{"compound": "a-SiO₂/largely crystalline HfO₂ with a dipole layer of mixed oxide, 75% Al plus 25% Sc", "method": "r2SCAN with HSE06's opening", "remark": "a learned potential made the glass", "computed slab gap [eV]": 4.956}
{"compound": "Pd(001) coating on LiF(001)", "method": "r2SCAN+rVV10", "spacing [Å]": 2.73}
{"compound": "vertical PtSeTe/PtSeS heterostructure of monolayers", "method": "HSE06 with r2SCAN's spin-orbit shift", "computed lower sheet's gap [eV]": 2.111, "computed upper sheet's gap [eV]": 1.131}
{"compound": "Mg₃Sb₂(0001) (P3̄m1)/SiS₂(010) (Ibam) interface", "method": "r2SCAN+rVV10 with HSE06 band edges", "valence offset (film less substrate) [eV]": 3.63, "conduction offset (film less substrate) [eV]": 0.28}